[AM05] InGa4NAs4 [Cm], neutral As-on-Ga antisite (As_Ga) (site 4 of 4), 30-atom cell: computed highest occupied to lowest unoccupied eigenvalue gap = 0.000 eV
[r2SCAN+rVV10] silver metaborate [C2/c], (001) surface plane, 5.7 Å film: computed smallest direct gap = 2.701 eV